Calculated properties

compound; case; theory; remark; stable charge with the Fermi level at the VBM of In0.5Ga0.5As [e]; stable charge with the Fermi level at the CBM of In0.5Ga0.5As [e]
substitutional As on the Ga site near the interface of Al2O3 on In0.5Ga0.5As(110); in In0.5Ga0.5As, 9.1 Å off interface 2, lower face (110) of In0.5Ga0.5As against Al2O3, bonded to 4 As; HISS; "one site in one model; shallow levels aren't counted"; 2; 0.00